Simulation summary

Calculations on tetragonal (P42/nmc) ZrO2 with In on 6.25% of the cation sites and Ta on 6.25% of the cation sites (stress-free, one quasi-random Zr28In2Ta2O64 cell) with HSE06 on r2SCAN+rVV10 geometries (remark: not checked against measurements) yield a HOMO energy relative to the polar Pca2_1 phase, anion-aligned of -0.15 eV and an E_CBM − E_CBM(polar Pca21 phase), aligned at the anions of 0.04 eV. Calculations on the gas-phase reaction Rh(CH2CHCH2)3 → Rh(CH2CHCH2) + CH2CHCH2CH2CHCH2 with PBE0-D3(BJ) (remark: not checked against measurements) yield a reaction enthalpy at 298 K of 214.2 kJ mol⁻¹ and a reaction entropy at 298 K and 1 bar of 207 J/(mol K). Calculations on a C atom (bonded to H and 2 C; C-C 1.41 Å; one of 3 alike) of intact adsorbed MgCp2 on amorphous Al₂O₃ surface with OH at an areal density of 7.2 nm⁻² (coverage 0.90 per nm²) with HSE06 ΔSCF on r2SCAN+rVV10 geometries (remark: its lab check passed, but had no case like this; one small patch, and a learned potential made the glass; the surface is metastable, as it has a lower form; partly dissociated, with a bond stretched by over 18%; a bond of the surface opens) yield a C 1s BE (vs. E_vac of the adsorbate-free surface, one-point calibration to experiment) of 287.90 eV. Calculations on an In atom (neighbours O at 2.05, 2.12, 2.19 and 2.24 Å; H at 1.89 and 1.94 Å; nearest metal Zn at 2.96 Å; 1.83 Å from the defect) at an O vacancy holding two H (charge +1; as two H on metals; the missing O was bonded to 1 In, 1 Ga and 2 Zn; nearest metals In at 1.8 Å, Zn at 2.2 Å, Zn at 2.2 Å, Ga at 2.3 Å and Zn at 3.5 Å) in a-In–Ga–Zn–O with cation ratio In:Ga:Zn = 2:1:1 with HSE06 on r2SCAN geometries (remark: a learned potential made the glass; the structure isn't a minimum in HSE06; this method's Ga and In couplings were 30 to 70% too small in two measured radicals; the isotropic part lacks core polarization; this form is never the stable one in HSE06) yield an isotropic hyperfine constant A_iso of ¹¹⁵In of -511 MHz, a ¹¹⁵In A-tensor principal value (smallest by absolute value) of -485 MHz, a second-strongest principal hyperfine coupling to the indium-115 nucleus of -522 MHz and a largest-magnitude principal value of the ¹¹⁵In hyperfine tensor of -527 MHz. Calculations on BaCu6As2 [P4/mmm] (r2SCAN structure) with HSE06 yield a ⟨vF⟩ of 9.32 ×10⁵ m/s. Calculations on the B_Si–Fᵢ complex in 4H-SiC [No. 186] (4H polytype, charge 0, on the Si site with 4 C at 1.89 to 1.90 Å) with r2SCAN (remark: such values missed their lab check) yield a C 1s XPS binding energy shift from the pristine host (initial-state approximation, one atom 1.8 Å away from the defect center) of -0.31 eV, a C 1s XPS binding energy shift from the pristine host (initial-state approximation, one atom 1.9 Å away from the defect center) of -0.17 eV, a C 1s XPS binding energy shift from the pristine host (initial-state approximation, one atom 2.0 Å away from the defect center) of -0.04 eV, a C 1s XPS binding energy shift from the pristine host (initial-state approximation, one atom 2.2 Å away from the defect center) of 1.86 eV, a Si 2p XPS binding energy shift from the pristine host (initial-state approximation, one atom 2.8 Å away from the defect center) of 0.01 eV and a Si 2p XPS binding energy shift from the pristine host (initial-state approximation, one atom 2.9 Å away from the defect center) of 0.00 eV. With LAK on r2SCAN geometries, we obtain for an O atom (bonded to 2 In and 1 Ga; to 3 In and 1 Ga without the defect; 2.87 Å from the defect) at an O vacancy holding one H (charge +1; as H on metal; the missing O was bonded to 1 In and 3 Zn; nearest metals Zn at 1.9 Å, Zn at 2.3 Å, In at 2.6 Å, Zn at 2.9 Å and Ga at 3.2 Å) in amorphous InGaZnO₄ generated with a cooling rate of 270 K/ps (remark: such values missed their lab check; a learned potential made the glass; includes a lasting rearrangement of the glass) an oxygen-17 quadrupolar coupling C_Q of 5.06 MHz. Calculations on an O atom (bonded to 4 Al at 1.89 to 2.03 Å; 3.9 Å into the amorphous Al2O3 from the electrode's outer plane) in a stack of a-Al₂O₃ between two TiN(001) contacts with r2SCAN ΔSCF (remark: atoms' shifts narrowly missed their lab check; one small model of the interface; the stack has a lower, rebuilt form; the shift's zero is unsure by a few tenths of an eV) yield an O 1s CLS vs. mean BE in a-Al₂O₃ at 3–5.5 Å from the metal of 0.12 eV. Calculations on a free pair of neutral argon and tin atoms (lowest electronic state found, relative to the separate atoms) with scalar-relativistic PBE0 (remark: not checked against measurements) yield a potential energy of interaction with the atoms 0.25 Å apart of 9390.5 eV, a potential energy of interaction with the atoms 0.3 Å apart of 6270.3 eV, a potential energy of interaction with the atoms 0.35 Å apart of 4246.7 eV, a potential energy of interaction with the atoms 0.4 Å apart of 2982.4 eV, a potential energy of interaction with the atoms 0.45 Å apart of 2166.4 eV and a potential energy of interaction with the atoms 0.5 Å apart of 1618.6 eV. With r2SCAN ΔSCF on r2SCAN+rVV10 geometries, we obtain for a C atom (in C6H17N3Sn; bonded to 3 H and N; one of 5 alike) of the adsorbed product of the step O-Sn(NMe2)3* + H → O-Sn(NMe2)2(NMeCH2)* + H2 (earlier: Sn(NMe2)4 binds at O-H and loses NMe2 as HNMe2) on silanol-terminated SiO₂ (α-cristobalite, (101) face) with 4.9 single ≡Si–OH sites per nm² (coverage 0.61 per nm²) (remark: not checked against measurements; the product may have lower forms) a XPS chemical shift of C 1s relative to carbon bonded to 3 H and N in gaseous tetrakis(dimethylamino)tin of 0.49 eV, an initial-state component of the C 1s chemical shift with respect to C with one N and 3 H neighbours in tetrakis(dimethylamido)tin(IV) vapour of 1.11 eV and a final-state (screening) part of the C 1s shift (relative to C bonded to 3 H and N in gaseous Sn(NMe2)4) of -0.62 eV. With transition-state theory with Eckart tunneling on PBE0-D3(BJ)//ωB97X-D3(BJ), we obtain for the gas-phase reaction RuO4 + Si(OH)(CH3)(OSiH3)2 → RuO3(OSi(CH3)(OSiH3)2)(OH) (second reactant: a molecular model of a silanol beside a methyl; surface modeled: a low-k organosilicate) (remark: not checked against measurements) a log₁₀ of the rate coefficient in cm³ molecule⁻¹ s⁻¹ at 100 °C in the high-pressure limit of -30.5, a log₁₀ of the rate coefficient in cm³ molecule⁻¹ s⁻¹ at 200 °C in the high-pressure limit of -27.3, a log₁₀ of the rate coefficient in cm³ molecule⁻¹ s⁻¹ at 300 °C in the high-pressure limit of -25.2 and a log₁₀ of the rate coefficient in cm³ molecule⁻¹ s⁻¹ at 400 °C in the high-pressure limit of -23.7. With r2SCAN, we obtain for an O atom (bonded to 2 In and 2 Zn; 3.70 Å from the defect) at interstitial H (charge +1; as a hydroxyl; nearest metals In at 2.6 Å, In at 2.6 Å, In at 2.7 Å, In at 2.8 Å and Zn at 3.5 Å) in amorphous In-Ga-Zn oxide (In:Ga:Zn = 5:1:6) (remark: not checked against measurements; a learned potential made the glass; includes a lasting rearrangement of the glass; without the cell's charged background, about 0.2 eV higher per unit of positive charge; with the core hole its sign may differ) an initial-state chemical shift of the O 1s binding energy from its mean in the defect-free film of 0.07 eV and a change in the atom's initial-state O 1s binding energy on introducing the defect of 0.06 eV.